Computed values

Compound; Space group; Method; N(EF) [per eV per atom]
tetragonal AgCu₂TeSe₄; I4̄2m, no. 121; r2SCAN+rVV10; 0.63